When the reaction HfCl4 → HfCl3* + Cl* at a full inhibitor layer of pinacolborane (bound by HBpin + H* → BC6H12O2* + H2; 3.3 per nm²), less one molecule per cell, on a-HfO2 with an OH site density of 6.7 sites/nm² (1.19 nm² surface unit cell) is calculated with optB88-vdW//r²SCAN+rVV10 (remark: not checked against measurements; one patch of a glass that a learned potential made; the top may be a constrained point on the way into the layer), the transition-state energy (relative to the separated reactants) is -0.66 eV and the shift of the transition-state energy by the inhibitor (inhibited less uninhibited surface, each at its best site) is 1.34 eV.
We ran transition-state theory on optB88-vdW//r²SCAN+rVV10 on H2O adsorbed on a full inhibitor layer of diethyl sulfide (bound by Et2S → C2H5S* + C2H5*; 2.7 per nm²) on clean W(110) (1.48 nm² periodic slab, gas held at 10 Pa) (remark: r2SCAN+rVV10 missed its lab check on layers' densities and losses; the reference surface relaxed to a lower form) and found that its log10 of the equilibrium fractional coverage by the intact molecule, ignoring reactions (250 °C) is -8.1.
When the reaction AlCl3 → AlCl3* (between the inhibitors) at a full inhibitor layer of butanethiol (bound by BuSH → C4H9S* + ½ H2; 5.9 per nm²), less one molecule per cell, on clean Mo(110) (1.54 nm² surface unit cell) is calculated with r²SCAN+rVV10 (remark: not checked against measurements), the reaction energy (from the separated reactants to the adsorbed products) is -2.11 eV.
We ran rev-vdW-DF2//r²SCAN+rVV10 on the reaction C4H9S* → C4H9* + S* at a full inhibitor layer of butanethiol (bound by BuSH → C4H9S* + ½ H2; 5.9 per nm²) on clean Cu(100) (1.01 nm² surface unit cell) (remark: r2SCAN+rVV10 missed its lab check on layers' densities and losses) and found that its activation barrier is 0.89 eV.